DFT results

Task: estimate the r2SCAN+rVV10 result for a nanosheet of SnZrSe4 (in-plane εxx = εyy = -0.5%).
Answer: mean density of states in a window of roughly ±0.2 eV centred on EF 0.136 states/eV per atom

Task: estimate the r²SCAN result for Cr4W5 (space group I4/mmm).
Answer: mean density of states in a window of roughly ±0.2 eV centred on EF 0.490 states/eV per atom

Q: What does LDA give for Ni5PdFe2 (space group Pmmm)?
A: The mean density of states in a window of roughly ±0.2 eV centred on EF is 0.754 states/eV per atom, the spin polarisation near the Fermi level is -59.81 % and the highest spin moment of any atom is 2.805 μ_B.

Task: estimate the LDA result for Al4NiY2Ge2 (space group I4/mmm) (remark: doubtful).
Answer: mean density of states in a window of roughly ±0.2 eV centred on EF 0.364 states/eV per atom

Q: What does LDA give for Zn4NiPt5 (space group P4/mmm)?
A: The mean density of states in a window of roughly ±0.2 eV centred on EF is 0.585 states/eV per atom, the spin polarisation near the Fermi level is -31.63 % and the highest spin moment of any atom is 0.495 μ_B.

Task: estimate the HISS result for NiTlTe (space group C2/m) (on the lattice of NiTlSe).
Answer: mean density of states in a window of roughly ±0.2 eV centred on EF 0.173 states/eV per atom

Q: What does WC give for NiPt2Co (space group P4/mmm)?
A: The mean density of states in a window of roughly ±0.2 eV centred on EF is 1.186 states/eV per atom, the mean magnitude of the group velocity on the Fermi surface is 3.353 10⁵ m/s, the spin polarisation near the Fermi level is -47.35 %, the highest spin moment of any atom is 1.885 μ_B and the local orbital moment on the most magnetic species is 0.083 μ_B.

Q: What does HSE06 give for AlAgU (space group P6_3/mmc)?
A: The mean density of states in a window of roughly ±0.2 eV centred on EF is 0.334 states/eV per atom, the spin polarisation near the Fermi level is -3.02 % and the highest spin moment of any atom is 2.451 μ_B.

Q: What does PBEsol give for AlW3Nb3Ti (space group R3) (+0.75% [11-20] uniaxial strain)?
A: The mean density of states in a window of roughly ±0.2 eV centred on EF is 0.642 states/eV per atom, the energy difference ΔE with respect to the unstrained lattice is 0.734 meV atom⁻¹ and the stress along the uniaxial loading direction (positive for tension) is 1.885 GPa.

Task: estimate the HSE06 result for YSi2 (space group P6/mmm) (-1% uniaxial strain along [0001]).
Answer: mean density of states in a window of roughly ±0.2 eV centred on EF 0.546 states/eV per atom, mean magnitude of the group velocity on the Fermi surface 7.537 10⁵ m/s, energy difference ΔE with respect to the unstrained lattice 0.659 meV atom⁻¹ and stress along the uniaxial loading direction (positive for tension) -1.463 GPa

Task: estimate the HSE06 result for Cu3Nb (space group Fm-3m).
Answer: mean density of states in a window of roughly ±0.2 eV centred on EF 0.240 states/eV per atom and mean magnitude of the group velocity on the Fermi surface 5.788 10⁵ m/s

Q: What does HSE06 give for Rh5Hf (space group Cmmm) (biaxially strained by +1% in the (001) plane, cell otherwise fixed)?
A: The mean density of states in a window of roughly ±0.2 eV centred on EF is 0.716 states/eV per atom, the energy difference ΔE with respect to the unstrained lattice is 5.085 meV atom⁻¹ and the half-trace of the in-plane stress tensor (compression negative) is 5.444 GPa.

Q: What does LDA give for Al4CuAg2Ir (space group P3m1)?
A: The mean density of states in a window of roughly ±0.2 eV centred on EF is 0.223 states/eV per atom.

Task: estimate the r²SCAN result for ScS4 (space group P4/mcc) (remark: doubtful).
Answer: mean density of states in a window of roughly ±0.2 eV centred on EF 0.275 states/eV per atom

Q: What does SG4 give for ScNb3C2P2 (space group P3m1) (+1% uniaxial strain along [1-100])?
A: The mean density of states in a window of roughly ±0.2 eV centred on EF is 0.229 states/eV per atom.

Q: What does PBEsol give for antiperovskite Sc3InN (space group Pm-3m) (+1% uniaxial strain along [001])?
A: The mean density of states in a window of roughly ±0.2 eV centred on EF is 0.468 states/eV per atom, the energy difference ΔE with respect to the unstrained lattice is 1.047 meV atom⁻¹ and the stress along the uniaxial loading direction (positive for tension) is 2.039 GPa.

Task: estimate the r²SCAN result for VZrRuN2 (space group R3m) (using the RuZrNbN2 cell parameters).
Answer: mean density of states in a window of roughly ±0.2 eV centred on EF 0.487 states/eV per atom, spin polarisation near the Fermi level 5.49 % and highest spin moment of any atom 1.980 μ_B

Task: estimate the revTPSS result for Fe2MnPt (space group Fm-3m).
Answer: mean density of states in a window of roughly ±0.2 eV centred on EF 0.741 states/eV per atom, mean magnitude of the group velocity on the Fermi surface 3.203 10⁵ m/s, spin polarisation near the Fermi level -52.48 % and highest spin moment of any atom 3.107 μ_B

Q: What does MVS give for RuCo4Ni (space group Amm2)?
A: The mean density of states in a window of roughly ±0.2 eV centred on EF is 0.897 states/eV per atom, the spin polarisation near the Fermi level is -45.62 % and the highest spin moment of any atom is 1.925 μ_B.

Task: estimate the r²SCAN result for Fe6NO (space group R-3).
Answer: mean density of states in a window of roughly ±0.2 eV centred on EF 0.525 states/eV per atom, spin polarisation near the Fermi level -50.75 % and highest spin moment of any atom 2.924 μ_B

Q: What does v2-sregTM give for SnZrSSe3 (space group Cm) (-0.8% equibiaxial strain in (100))?
A: The mean density of states in a window of roughly ±0.2 eV centred on EF is 0.168 states/eV per atom.

Task: estimate the PBEsol result for ordered CdSe0.4Te0.6 (space group Immm).
Answer: mean density of states in a window of roughly ±0.2 eV centred on EF 0.320 states/eV per atom

Q: What does HSE06 give for BiCuAg (space group I4/mmm) (+1.2% [100] uniaxial strain)?
A: The mean density of states in a window of roughly ±0.2 eV centred on EF is 0.377 states/eV per atom.

Q: What does LDA give for Hf3Au (space group P4/mmm)?
A: The mean density of states in a window of roughly ±0.2 eV centred on EF is 0.810 states/eV per atom and the mean magnitude of the group velocity on the Fermi surface is 2.851 10⁵ m/s.